## Ti₂IrNi₃ (R3̄m, no. 166)
HSE06 results
density of states within about 0.2 eV of the Fermi level: 0.688 states/eV per atom

## Y2AsO2 (I4/mmm)
r2SCAN results
volume: 18.2 Å³ per atom

## TaNi₂Ga (P4/mmm, no. 123)
AM05 results
density of states within about 0.2 eV of the Fermi level: 0.688 states/eV per atom
mean Fermi velocity: 4.723 10⁵ m/s

## CaPtP (P63/mmc)
r2SCAN results
energy of formation: -1.26 eV per atom

## CuV₂O₄ (Fd3̄m, no. 227)
r2SCAN results
remark: not the ground state
computed band gap: 0.00 eV

## Hf2Zr3TiN6 (P-62m)
r2SCAN results
density: 9.164 g/cm³
mean distance to the nearest neighbour: 2.242 Å
lattice constant a: 5.426 Å
lattice constant c: 5.419 Å
mean distance from the Ti site to its 6 nearest neighbours: 2.229 Å

## InGaAl2N3Sb (Pm), on the lattice of InGaAl2N3As
LDA results
density of states within about 0.2 eV of the Fermi level: 0.199 states/eV per atom

## Be₂Si₂Bi₃Sb (C2, no. 5)
SevenNet-l3i5 (machine-learned potential) results
lowest optical phonon at the zone centre (negative if imaginary): 57.26 cm⁻¹